Computed values

KCdCO3Cl (space group P-6m2) was studied in r²SCAN, where its effective mass of electrons equals 0.37 mₑ.

C$_{10}$H$_{10}$FeN$_{4}$O$_{10}$ (space group P$\bar{1}$) was studied in r²SCAN, where its largest on-site spin moment equals 3.566 μ_B.

YbNbO4 (space group I41/amd) was studied in HSE, where its bulk elastic modulus equals 147 GPa.

Sr$_{3}$CaAu$_{6}$Ag$_{2}$ (space group F222) (under 1 GPa pressure) was studied in CHGNet 0.3.0 (machine-learned potential), where its V/N equals 24.9 Å^3/atom.